DFT results

Calculations on the (11-20) surface of intermetallic NiCu4Al2 in R3m (6.6 Å thick) with EAM (force field) yield a surface energy of 1.55 J/m2.